Simulation summary

| Crystal | Symmetry | System | Method | Remark | Calculated band gap [eV] | experiment |
|---|---|---|---|---|---|---|
| calcium phosphide (CaP4) | P2_1/c | - | SCAN0 | - | 1.91 | - |
| magnesium metasilicate (MgSiO3) | R3c | at 6 GPa | LDA | - | 5.95 | MgSiO3 (enstatite, Pbca) at ambient pressure: band gap 8.8 eV (300 K, normal-incidence specular reflectance) |
| magnesium titanium trioxide (MgTiO3) | Cmcm | - | LDA | - | 1.83 | MgTiO3 (R-3): band gap 3.7 eV (298 K) |
| spinel magnesium orthogermanate | - | -1% equibiaxial strain in (001) | DD-r2SCANH | - | 7.17 | Mg2GeO4 (spinel, Fd-3m): optical gap 5.1 eV (film, spectroscopic ellipsometry) |
| Cd2HgZnSTe3 | Amm2 | - | HSE06 | - | 0.58 | - |
| YIrInGa4 intermetallic | P4/mmm | - | PBEsol | - | 0.00 | - |
| barium tantalum oxide (Ba2Ta2O7) | Cmcm | at 20 GPa | HSE06 | - | 3.53 | - |
| KNaHgF6 | P312 | - | HSE06 | - | 0.00 | - |
| Hf2WS3Se3 | P3m1 | - | r2SCAN+rVV10 | - | 0.00 | - |
| Sr2MnSO6 | Fm-3m | - | HSE06 | not the ground state | 3.36 | - |
| In4P2AsSb | P3m1 | at 2 GPa | r2SCAN | - | 0.00 | - |
| zinc-blende cadmium(II) selenide | F-43m | +2% equibiaxial strain in (110) | HSE06 | - | 1.33 | unstrained CdSe (sphalerite, F-43m): band gap 1.7 eV (300 K, direct) |
| KBa2SbO | P4/mmm | - | HSE06 | - | 0.87 | - |
| titanium tantalum niobium carbide (TiTa4NbC6) | P3m1 | - | PBEsol | - | 0.00 | - |
| lead tin sulfide (Pb3SnS4) | R-3m | +1.2% equibiaxial strain in (0001) | HSE06 | - | 0.42 | - |
| strontium dioxide (SrO2) | Immm | uniaxial strain ∥ [100]: +2% | DD-r2SCANH | - | 6.01 | - |